Simulation summary

Q: What does HSE06 + spin-orbit coupling give for electrons in the conduction band of Ag2GeS3 (space group Cmc21, #36)?
A: The Seebeck coefficient at 600 K (doping 1e+18 per cm³) is -386 μV/K, the Seebeck coefficient at 600 K (doping 1e+19 per cm³) is -199 μV/K and the Seebeck coefficient at 600 K (doping 1e+20 per cm³) is -66 μV/K.

Task: estimate the HSE06 + spin-orbit coupling result for alpha-tin selenide (space group Pnma, #62).
Answer: undoped conductivity over relaxation time (600 K) 0.00042 ×10¹⁸ per Ω m s and undoped conductivity over relaxation time (900 K) 0.021 ×10¹⁸ per Ω m s

Q: What does HSE06 + spin-orbit coupling give for electrons in the conduction band of talc-1A (Mg3Si4O10(OH)2)?
A: The Seebeck coefficient at 900 K (doping 1e+18 per cm³) is -544 μV/K, the Seebeck coefficient at 900 K (doping 1e+19 per cm³) is -348 μV/K and the Seebeck coefficient at 900 K (doping 1e+20 per cm³) is -165 μV/K.

Task: estimate the r2SCAN + spin-orbit coupling result for electrons in the conduction band of Cs3BP2 (space group C2/c, #15).
Answer: Seebeck coefficient at 900 K (doping 1e+18 per cm³) -682 μV/K, Seebeck coefficient at 900 K (doping 1e+19 per cm³) -484 μV/K, Seebeck coefficient at 900 K (doping 1e+20 per cm³) -289 μV/K and Seebeck coefficient at 900 K (doping 1e+21 per cm³) -110 μV/K